First-principles data

Task: estimate the mBEEF result for hexagonal AlB4Sc (#191) ((1,1) superlattice).
Answer: cell volume per atom 9.2 Å³/atom

Task: estimate the hybrid DFT (HSE06) result for Cs5F4I (C2/m).
Answer: theoretical E_gap 4.28 eV

Q: What does BKS (force field) give for moganite (O2Si) (+3% equibiaxial strain in (100), other strain components zero) (remark: doubtful)?
A: The elastic strain energy is 10.87 meV per atom and the mean biaxial stress (tension positive) is 4.463 GPa.

Q: What does GAM give for trigonal Ca2Se3Sr (#164)?
A: The lowest q = 0 optical phonon frequency ν_opt (minus sign if imaginary) is 70.31 cm^-1, the average high-frequency dielectric constant is 5.220, the polarization-averaged long-wavelength refractive index is 2.285 and the birefringence (ne − no) is 0.003.

Task: estimate the DFT (r2SCAN) result for rhombohedral C2GaO6Rb (#148) (using the RbAlC2O6 cell parameters) (remark: without LO-TO splitting).
Answer: highest phonon wavenumber at q = 0 (without LO–TO splitting) 1438 cm^-1

Q: What does r2SCAN+D3(BJ) give for beta-O5V2?
A: The lowest q = 0 optical phonon frequency ν_opt (minus sign if imaginary) is 97.50 cm^-1.

Q: What does DFT (PBEsol) give for monoclinic Ca4Se5Sr2Te (#5)?
A: The average high-frequency dielectric constant is 5.889 and the polarization-averaged long-wavelength refractive index is 2.427.

Task: estimate the HISS result for rock-salt GaN (Fm-3m) (+1.5% biaxial strain in the (110) plane).
Answer: theoretical min. direct gap 5.051 eV, elastic strain energy 7.907 meV per atom and mean biaxial stress (tension positive) 9.052 GPa
When unstrained GaN (hexagonal, P63mc) is measured, the band gap is 3.44 eV (298 K).

Task: estimate the DFT (r2SCAN) result for hexagonal Cr3Ta4 (#191) ([0001] axis strained by +3.6%, remaining dimensions unchanged).
Answer: lowest q = 0 optical phonon frequency ν_opt (minus sign if imaginary) 99.52 cm^-1

Task: estimate the PBEsol+DMFT result for tetragonal TiV3 (#129).
Answer: long-time d-shell moment in the paramagnet (maximum over sites) 0.421 μB, largest unscreened (instantaneous) d-shell local moment 1.957 μB and m*/m_band 1.317

Q: What does hybrid DFT (HSE06) give for LiFeCl4 (Cmmm) (remark: doubtful: the result may have an error that comes from the set-up or the analysis)?
A: The maximum local spin moment is 4.175 μB.

Q: What does SCAN+rVV10 give for tetragonal GeTe2 (#139)?
A: The cell volume per atom is 29.3 Å³/atom.

Q: What does DFT (r2SCAN) give for rhombohedral Ba3In4O9 (#148) (remark: without LO-TO splitting)?
A: The highest phonon wavenumber at q = 0 (without LO–TO splitting) is 684 cm^-1.

Task: estimate the hybrid DFT (HSE06) result for Ba3CdO4 (Cmmm).
Answer: theoretical min. direct gap 3.034 eV

Q: What does hybrid DFT (HSE06) give for orthorhombic ordered Zr0.25Hf0.75C (#65) (using the ZrTa3C4 cell parameters)?
A: The theoretical E_gap is 0.00 eV.

Task: estimate the HISS result for cubic Cu4InZr (#216).
Answer: DOS within ~0.2 eV of EF 0.471 states/eV per atom

Task: estimate the PET-OMat-S (machine-learned potential) result for trigonal Al6P5Sb (#156) (remark: without LO-TO splitting).
Answer: highest phonon wavenumber at q = 0 (without LO–TO splitting) 449 cm^-1

Q: What does DFT (PBEsol) give for monoclinic O3Y2 (shear strain of +1.12% between the [100] and [010] directions)?
A: The lowest q = 0 optical phonon frequency ν_opt (minus sign if imaginary) is 90.26 cm^-1, the average high-frequency dielectric constant is 4.411 and the polarization-averaged long-wavelength refractive index is 2.100.
Experimentally, unstrained O3Y2 (B-type, C2/m) has a refractive index of 1.97 (at 589 nm, only one index listed). Experimentally, unstrained O3Y2 (Ia-3) has an electronic permittivity of 3.72 (square of refractive index).

Q: What does DFT (r2SCAN) give for cubic Cr4MgMnSe8 (#216)?
A: The cell volume per atom is 21.8 Å³/atom.

Task: estimate the PET-OMat-S (machine-learned potential) result for hexagonal Au5Hf (#189).
Answer: elastic constant C44 21.51 GPa, polycrystalline Poisson's ratio ν (Hill average) 0.384, polycrystalline P-wave velocity 3.238 km/s, transverse acoustic velocity vT in polycrystalline form 1.404 km/s and Debye temperature derived from elastic moduli 179.6 K

Task: estimate the PET-MAD-S 1.6 (machine-learned potential) result for rhombohedral BaPbTe2 (#166).
Answer: G_VRH 19.88 GPa, E_VRH 50.08 GPa, elastic constant C11 59.71 GPa, elastic constant C12 17.14 GPa, elastic constant C13 26.92 GPa and elastic constant C33 51.42 GPa

Task: estimate the AM05 result for orthorhombic AgAuZr2 (#47).
Answer: DOS within ~0.2 eV of EF 0.996 states/eV per atom and Fermi-surface average of vF 4.524 10⁵ m/s

Task: estimate the DFT (PBEsol) result for V2Rh3Ir3 (P-6m2).
Answer: incompressibility 322 GPa

Task: estimate the r2SCAN+D3(BJ)-ATM result for orthorhombic NbPSbW (#44).
Answer: formation enthalpy -0.27 eV atom⁻¹